{"compound": "gas-phase DEA reaction SbHBr + e⁻ → SbH + Br⁻", "method": "r2SCAN-D4//ωB97X-D3(BJ)", "remark": "not checked against measurements", "thermochemical threshold energy at 0 K [eV]": -0.63}
{"compound": "As dangling-bond centre with one As, one Ga and one In neighbour near the interface of Al2O3 and As-terminated In0.5Ga0.5As(001)", "system": "1.4 Å into the In0.5Ga0.5As from interface 2, the lower As-terminated (001) face of In0.5Ga0.5As against Al2O3, total charge 0, reaction: As• + NH3 → As-NH2 + H", "method": "r2SCAN + transition-state theory with a kT/h prefactor", "remark": "one path at one site in one model; the bonds that change differ from those named; the released atom ends up bonded, not free; the products have a lower arrangement; not checked against measurements", "log10 of the zero-point-corrected reverse rate per second (at 125 °C)": 7.3, "log10 of the zero-point-corrected reverse rate per second (at 400 °C)": 9.8}
{"compound": "gas-phase dissociative ionization e⁻ + BCl2(NEt2) → BCl2 + NEt2⁺ (rearranged) + 2 e⁻", "method": "r2SCAN-D4//ωB97X-D3(BJ)", "remark": "not checked against measurements", "thermochemical threshold energy at 0 K [eV]": 10.20}
{"compound": "amorphous InGaZnO4 (cooled at 270 K/ps)", "system": "O atom (bonded to 1 In, 1 Ga and 2 Zn; 3.49 Å from the defect) at interstitial H (charge -1; as a hydroxyl; nearest metals Ga at 2.5 Å, In at 2.7 Å, Zn at 3.0 Å, In at 3.4 Å and In at 3.5 Å)", "method": "LAK on r2SCAN geometries", "remark": "such values missed their lab check; a learned potential made the glass; it may ionize in a larger cell; metals trap two of the electrons, and in HSE06 such forms are almost never as stable as charge +1; the sign means little, as η is near 1", "quadrupole coupling C_Q of ¹⁷O [MHz]": -3.25}
{"compound": "dimerized Ge(100)-(2×1) slab with one Ge–OH and one Ge–H bond per dimer (all Ge–OH on the same side of the row)", "system": "band of the antisymmetric deformation of CH3 bonded to N (12 modes per cell) at the reacting site after the step O-H* + Hf(NMe2)4 → O-Hf(NMe2)3* + HNMe2, cell area 1.3 nm²", "method": "rev-vdW-DF2", "remark": "the product may have lower forms", "harmonic wavenumber (intensity-weighted mean) [cm-1]": 1436}
{"compound": "reaction Ni(acac)* → Ni* + acac* on Ni/Si-terminated NiSi(111)", "system": "acac: acetylacetonate", "method": "rev-vdW-DF2", "remark": "this method puts whole depositions too far uphill", "reaction energy (each species adsorbed separately) [eV]": -0.37}
{"compound": "CH3O adsorbed on Ru(0001)", "system": "surface cell area 1.02 nm²", "method": "r2SCAN+rVV10//rev-vdW-DF2", "mean formation energy per adsorbate (1.0 per nm², against CH4(g), H2O(g) and H2(g)) [eV]": 0.32, "mean formation energy per adsorbate (2.0 per nm², against CH4(g), H2O(g) and H2(g)) [eV]": 0.37, "mean formation energy per adsorbate (3.9 per nm², against CH4(g), H2O(g) and H2(g)) [eV]": 0.45, "mean formation energy per adsorbate (5.9 per nm², against CH4(g), H2O(g) and H2(g)) [eV]": 0.52, "mean formation energy per adsorbate (6.9 per nm², against CH4(g), H2O(g) and H2(g)) [eV]": 0.54, "mean formation energy per adsorbate (7.9 per nm², against CH4(g), H2O(g) and H2(g)) [eV]": 0.58}
{"compound": "Rh-Al compound RhAl", "space_group": "Pm-3m, no. 221", "system": "free-standing [100] NW (diameter 0.48 nm), periodic Al2Rh2 cell of 4 atoms, current parallel to the wire, at 300 K", "method": "r2SCAN meta-GGA", "remark": "not checked against measurements; magnetic here, unlike the bulk, perhaps spuriously", "ballistic conductance [G₀]": 2.00, "ballistic conductance per cross-sectional area [×10¹⁵ S/m²]": 0.874, "ratio to the bulk's ballistic conductance per area": 1.86, "ratio to the bulk's conductivity (at the same constant relaxation time)": 2.07, "share of the ballistic conductance in the majority spin channel [%]": 50}
{"compound": "sapphire (Al2O3)", "system": "sodium substitutional on aluminum (NaAl), ground-state configuration in each charge state", "method": "DD-r2SCAN", "remark": "not checked against measurements", "transition level above valence band (0/-1) [eV]": 2.16, "pressure coefficient of the transition level's height above the valence band (0/-1) [meV/GPa]": -1, "pressure coefficient of the transition level's depth below the conduction band (0/-1) [meV/GPa]": 51}
{"compound": "dried a-SiO2 with strained, exposed Si atoms and 1.4 free OH groups per nm²", "system": "Al atom (bonded to 2 C, and to O of the surface) of intact adsorbed AlMe3, 0.69 nm⁻² coverage", "method": "HSE06 ΔSCF on r2SCAN+rVV10 geometries", "remark": "its lab check passed, but had no case like this; one small patch, and a learned potential made the glass; the surface is metastable, as it has a lower form; partly dissociated, with a bond stretched by over 18%; its calibration, in a metal, may not carry over; at best metastable, as a reacted form is lower", "core-level Al 2p3/2 binding energy (from the vacuum level of the adsorbate-free surface, calibrated to one measured line) [eV]": 80.24}
{"compound": "isolated system of one neutral lithium atom and one neutral yttrium atom", "system": "lowest-lying electronic state obtained", "method": "scalar-relativistic r2SCAN", "energy of the next electron configuration found above the lowest (0.8 Å apart) [eV]": 0.79, "energy of the next electron configuration found above the lowest (0.9 Å apart) [eV]": 0.88, "energy of the next electron configuration found above the lowest (1 Å apart) [eV]": 0.89, "energy of the next electron configuration found above the lowest (1.1 Å apart) [eV]": 0.88, "energy of the next electron configuration found above the lowest (1.2 Å apart) [eV]": 0.87, "energy of the next electron configuration found above the lowest (1.3 Å apart) [eV]": 0.82}
{"compound": "the reaction cyclo[CH(SiH2)CHCHCHCH]* → cyclo[CH(SiH)CHCHCHCH]* + H* on Si-terminated MnP-type RhSi(011) (axes b < a < c)", "method": "rev-vdW-DF2", "remark": "this method missed its lab check", "activation barrier from the adsorbed reactant [eV]": 0.50}
{"compound": "bare copper(111)", "system": "reaction AlMe3 → AlMe2* + Me* (AlMe3 = trimethylaluminium) at a full inhibitor layer of butanethiol (bound by BuSH → C4H9S* + ½ H2; 6.1 per nm²), less one molecule per cell,, 1.48 nm² supercell", "method": "optB88-vdW//r2SCAN+rVV10", "remark": "not checked against measurements", "reaction energy (from the separated reactants to the adsorbed products) [eV]": -0.01}
{"compound": "m-ZrO2", "system": "lanthanum substitutional on zirconium (LaZr), charge +1, spin 1, about C1 symmetry, nucleus: Zr with 7 O at 2.03 to 2.33 Å, 3.96 Å from the atom with the most spin", "method": "r2SCAN on HSE06 geometries", "remark": "a lower, rearranged state exists", "quadrupole coupling eQVzz/h of ⁹¹Zr [MHz]": 25.1, "net spin on the atom (in its Voronoi cell) [electrons]": 0.005}
{"compound": "C in place of N at the 180° domain wall on (10-10) in wurtzite AlN", "system": "the zigzag inversion boundary IDB*, at +2% biaxial strain across the polar axis, charge -1, one defect per 93 Å² of wall, wall moving held flat", "method": "r2SCAN+rVV10", "remark": "not checked against measurements", "barrier for the same area of wall without the defect [eV]": 2.525}
{"compound": "Ni-Al compound NiAl", "space_group": "Pm-3m, no. 221", "system": "random vacancies on the Al sublattice, 24% of Al sites, equivalent to 11.8 per 100 total lattice sites, no thermal vibrations, isotropic average", "method": "LDA + Kubo-Greenwood on PBEsol geometries", "remark": "not checked against measurements; many defects may have changed form on relaxing; not fully relaxed", "residual resistivity [μΩ cm]": 49.5, "residual resistivity per defect concentration [μΩ cm per % of sites]": 4.2}